Calculated properties

Crystal  Symmetry  Method  DOS near E_F (about ±0.2 eV) [states/eV per atom]
Ti2PtAg  P4/mmm  GGA-PBE  1.229